Crystal & Space group & Case & Theory & Result \\
\hline
GaSbTe3 & - & sheet & DFT (PBEsol) & a 4.086 Å; mean nearest-neighbour distance 2.868 Å; distance between the outermost atomic planes 6.976 Å; average distance between Ga and its 6 nearest neighbours 2.860 Å \\
MgScGaO4 & R3m & - & DFT (PBEsol) & a 3.297 Å; lattice parameter c 25.04 Å; density 4.289 g cm⁻³; mean nearest-neighbour distance 1.970 Å; shortest interatomic distance 1.904 Å \\
half-Heusler TiNiSi & - & - & DFT (PBEsol) & a 5.515 Å \\
Cu₇Zn & P2/m, monoclinic & - & DFT (PBEsol) & a 4.391 Å; b 2.544 Å; lattice parameter c 8.407 Å \\